Simulation summary

r2SCAN gives ordered Al1.5Ga0.5O3 (space group Cm, No. 8) (remark: doubtful: it includes the strain energy of another functional's geometry) a mixing energy relative to Ga2O3 and Al2O3 in the C2/m structure of 1.349 meV atom⁻¹.